First-principles data

compound, symmetry, case, method, remark, result
Al2O3 on Al0.25Ga0.75N(0001), -, Al atom (bonded to 4 O at 1.77 to 1.88 Å; 2.0 Å from the defect's centre; 2.8 Å into the amorphous Al2O3 from the interface at the Ga face (0001) of Al0.25Ga0.75N) at an O vacancy (charge +1; spin moment 1 μB; 3.0 Å into the amorphous Al2O3 from the interface at the Ga face (0001) of Al0.25Ga0.75N) in a stack, PBEsol ΔSCF on HSE06 geometries, atoms' shifts narrowly missed their lab check; one small model of the interface; the glass has partly ordered; the mean of any spin-split line; the frozen core made Al's shifts 12% off in test molecules; includes this model's interface dipole, Al 2p binding energy shift referenced to the average in the interior of defect-free Al0.25Ga0.75N 0.73 eV
reaction Rh(acac)(cod)* → Rh(acac)* + cod* on Rh(211) precovered with 5.6 Al per nm², -, "1.78 nm² cell, acac: acetylacetonate, cod: 1,5-cyclooctadiene", RPBE//rev-vdW-DF2, it may split as it lands, "forward barrier Ea,fwd, referenced to the adsorbed reactant 0.75 eV"
"hydroxylated monoclinic ZrO2(-111), with 4.5 bridging OH per nm²", -, "S atom (bonded to H and C, and to Zr of the surface; donating an H bond to O) of intact adsorbed MeSH, coverage 0.75 per nm²", r²SCAN ΔSCF on r²SCAN+rVV10 geometries, "its lab check passed, but had no case like this; at best metastable, as a reacted form is lower", "S 2p3/2 BE (vs. E_vac of the adsorbate-free surface, one-point calibration to experiment) 168.53 eV"
amorphous oxide with a metal composition of In:Ga:Zn = 2:1:2, -, "O atom (bonded to 3 In and 1 Ga; 3.44 Å from the defect) at an O vacancy (charge 0; the missing O was bonded to 1 In, 1 Ga and 1 Zn; nearest metals Ga at 1.6 Å, In at 1.6 Å, Zn at 2.0 Å, In at 3.3 Å and Zn at 3.4 Å)", DFT (r2SCAN), such values missed their lab check; a learned potential made the glass, C_Q(¹⁷O) 2.50 MHz; asymmetry parameter η of the electric field gradient tensor 0.49
rutile MgF2, P42/mnm, "Nb on Mg's site, with the pure elements as reservoirs", rev-vdW-DF2 with HSE06 band edges, not checked against measurements, formation energy with the Fermi level at midgap 4.07 eV; q minimizing the formation energy E_f(q) at EF = Eg/2 above the VBM 1 e
the reaction SiH2I2* → SiH2I* + I* on Ni/Si-terminated NiSi(111) precovered with 5.2 I per nm², -, 1.16 nm² cell, optB88-vdW//rev-vdW-DF2, the same calculation in rev-vdW-DF2 missed its lab check on clean surfaces' barriers; the surface itself rearranges, apparent activation energy relative to the gas-phase reactant 1.11 eV
Ge, Fd-3m, "Ge-site Hf impurity at the 90-degree Shockley partial dislocation, Burgers vector 1/6⟨112⟩, line along ⟨110⟩, glide plane (111), core structure: glide set, with the double-period reconstruction, one defect per 16.1 Å of line", HSE06 on r²SCAN geometries, not checked against measurements; an electronic state is unsure, "stable q (core site, EF − EV = Eg/2) 0.00 e; stable q (bulk site, EF − EV = Eg/2) 0.00 e; (0/-1) transition level above the bulk valence band maximum for the defect at the dislocation core 0.46 eV; (-1/-2) transition level above the bulk valence band maximum for the defect at the dislocation core 0.55 eV"
zircon-type ZrSiO4, -, Ta interstitial, r²SCAN with HSE06 band edges, "a lower state may be missing; spin-orbit coupling matters here, and is left out; less sure for a partly filled d or f shell; the host's gap may be too narrow", trap level Et − Ev (+1/+2) 4.42 eV; trap depth Ec − Et (+1/+2) 2.03 eV; trap level Et − Ev (0/+1) 5.00 eV; trap depth Ec − Et (0/+1) 1.45 eV
wurtzite Al0.67Sc0.33N with P on 4.17% of the anion sites, -, "stress-free, one quasi-random Al32Sc16P2N46 cell, uniform polarization reversal through the layered hexagonal structure", DFT-PBEsol, the same calculation in r2SCAN+rVV10 missed its lab check; real films switch at far lower fields, "intrinsic coercive field from max. dE/dP along the path, forward switching 20.7 MV/cm; Ec (intrinsic, max. path slope, backward) 22.7 MV/cm"
α-cristobalite SiO2(101) with 4.9 single silanols per nm², -, "band of the Hf-O stretch of O bonded to Hf and In (mixed with the bend of OH bonded to Si; one mode per cell) at the reacting site after the step In-O-H* + HfCl4 → In-O-HfCl3* + HCl (earlier: InMe3 binds at O-H and loses Me as CH4, then H2O replaces the grafted group's Me with OH, releasing CH4 (twice)), 1.6 nm² cell", r²SCAN+rVV10, not checked against measurements; the product may have lower forms, "integrated IR absorption intensity per cell, polarised along the surface normal 86 km/mol"
GaN, -, "Pb atom occupying a Ga lattice site, charge 0, spin 1/2, about C3v symmetry, nucleus: Ga with 4 N at 1.95 to 1.96 Å, 2.92 Å from the atom with the most spin", PBEsol on HSE06 geometries, the isotropic part lacks core polarization, Fermi contact term for ⁶⁹Ga -4.37 MHz; ⁶⁹Ga anisotropic hyperfine parameter b (A∥ = a + 2b) 0.52 MHz
GaAs(110) (clean surface), -, "surface As atom (bonded to 3 Ga, and to Sn of the adsorbate; 0.4 Å below the adsorbate-free surface's top heavy atom) beside intact adsorbed Sn(NMe2)4, adsorbate coverage of 0.74 per nm²", PBEsol ΔSCF on r²SCAN+rVV10 geometries, "its lab check passed, but had no case like this; partly dissociated, with a bond stretched by over 18%; its calibration, in a metal, may not carry over", "As 3d5/2 BE (vs. E_vac of the adsorbate-free surface, one-point calibration to experiment) 45.70 eV"
RuAl, Pm-3m, "randomly placed Rh atoms on Ru sites, 6.1 per 100 lattice sites, or 12% of the Ru sites, atoms at rest, averaged over directions", PBEsol + Kubo-Greenwood, -, residual resistivity ρ0 4.2 μΩ-cm; residual resistivity per unit defect concentration 0.68 μΩ cm per % of sites
"substitutionally Ti-doped Zn2SnO4 (P4122) (12.5% of Sn sites, 1.5×10²¹ cm⁻³)", -, "regularly spaced neutral dopants, constrained to the pristine r2SCAN cell, no SO coupling", HSE06 on r²SCAN geometries, not checked against measurements, doping-induced shift of the lowest VBM-derived level -0.078 eV; Bloch spectral weight of the lowest level of the split VBM 8 %; energy shift upon doping of the second-lowest component of the split valence band maximum -0.001 eV; spectral weight in the next-to-lowest level arising from valence band edge splitting 72 %; shift of the third-lowest valence-band-edge sublevel upon doping 0.078 eV; third-lowest split VB-edge level spectral weight 17 %
amorphous In-Ga-Zn oxide (In:Ga:Zn = 3:2:1), -, "Ga atom (bonded to 4 O; 2.86 Å from the defect) at interstitial H (charge -1; as H on metal; nearest metals Ga at 1.7 Å, Ga at 1.9 Å, Ga at 2.8 Å, Ga at 2.9 Å and In at 3.3 Å)", LAK on r²SCAN geometries, "such values missed their lab check; a learned potential made the glass; usually not the lowest form at this charge; the sign means little, as η is near 1", C_Q(⁷¹Ga) -7.4 MHz
O vacancy with 2 N replacing 2 neighboring O near the a-SiO2/a-InGaZnO4 interface (model 2), -, "2.3 Å deep in a-InGaZnO4, measured from interface 1", hybrid DFT (HSE06), one site in one model; involves a charge at which two N have bonded as N2 or its anion; the defect moves or rebonds away from this site; its depth differs with its charge, net spin polarization N↑ − N↓ in charge state +6 0.00 μ_B
amorphous form of Ga2O3, -, "O atom (neighbours Ga at 1.88 Å (which has 5 O), Ga at 1.91 Å (6 O), Ga at 1.93 Å (4 O), Ga at 2.32 Å (5 O); 2.46 Å from the defect) at interstitial H (charge -1; as H on metal; nearest metals Ga at 1.6 Å, Ga at 2.8 Å, Ga at 2.9 Å, Ga at 3.0 Å and Ga at 3.2 Å)", LAK on r²SCAN geometries, such values missed their lab check; a learned potential made the glass; usually not the lowest form at this charge, C_Q(¹⁷O) 2.02 MHz; asymmetry parameter η of the electric field gradient tensor 0.84
N at the Σ = 9 (114)[1-10] symmetric tilt grain boundary in fcc Ir, -, 0.8 at/nm² of solute, DFT (r2SCAN), this method missed its lab check; a lower structure may exist, "lowest segregation energy E_seg,min with respect to the most stable solute site in bulk Ir (negative if bound) -1.55 eV"
self-trapped holes (a peroxide at charge +2) in amorphous In-Ga-Zn oxide (In:Ga:Zn = 2:3:1), -, -, DD-PBE0, "a learned potential made the glass; not checked against measurements, and a related check on crystals missed", SD of ε(+2/0) over sites at the valence band top 0.25 eV; site-to-site standard deviation of the +2/0 thermodynamic transition level measured from the valence band maximum (sites at the valence band edge) 0.19 eV
Si2N2O, Cmc21, "C atom occupying a N lattice site paired with a C atom occupying a N lattice site, charge -1, spin 1/2, about C1 symmetry, nucleus: Si with 1 O at 1.64 Å, 2 N at 1.72 to 1.73 Å and 1 C at 1.79 Å, 1.79 Å from the atom with the most spin", r²SCAN on HSE06 geometries, -, ∫(ρ↑ − ρ↓) dV over the atom's Voronoi cell 0.017 electrons
monoclinic HfO2, P21/c, "interstitial Ni, in its lowest form at each charge", DD-r²SCAN, not checked against measurements, "lowest eigenvalue of the elastic dipole tensor in charge state +2, with the Fermi level at the VBM (positive for lattice expansion) 1.4 eV; middle principal elastic dipole moment at charge +2, Fermi level at VBM (sign convention: positive expands the crystal) 8.7 eV; largest principal value of the elastic dipole tensor in charge state +2 with the Fermi level at the VBM (positive for lattice expansion) 11.7 eV"
clean Cu(111) surface, -, "N atom (bonded to 2 C and Si) of intact adsorbed SiMe(NMe2)3, adsorbate coverage of 1.14 per nm²", r²SCAN on r²SCAN+rVV10 geometries, -, Q_Bader of N (ground state) -1.56 e
MoI4* + SiCl3* → MoI3* + SiCl3I* over the Mo/Si-terminated (110) surface of the tetragonal polymorph of MoSi2, -, -, rev-vdW-DF2, this method missed its lab check, barrier height from the separately adsorbed reactants 0.86 eV
gas-phase protolysis Ni(CH2CHCH2)Cp + (CH3)2NNH2 → Ni(CH3N(CH3)NH)Cp + CH3CHCH2, -, -, ωB97X-D3(BJ), -, "reacting Ni-C bond length in reactant 1 1.94 Å; Mayer bond order of the reacting Ni-C bond in the first reactant 1.96; atomic charge of Ni in the first reactant from Hirshfeld population analysis 0.10 e; length of the hydrogen–nitrogen bond that reacts in the second reactant 1.01 Å; H-N Mayer BO (reacting bond, reactant 2) 0.99"